Simulation summary

crystal; case; theory; Si–C distance (bond formed in the reaction) [Å]; Si–C Mayer BO (bond made in the reaction)
product complex of the gas-phase reaction Hf(CH3)2Cp2 + SiH(NH2)3 → HfH(CH3)2Cp + Si(NH2)3(cyclo[CHCHCHCHCH]); "singlet; second reactant: a molecular model of a hydride on nitride; surface modeled: silicon nitride"; ωB97X-D3(BJ); 1.89; 0.96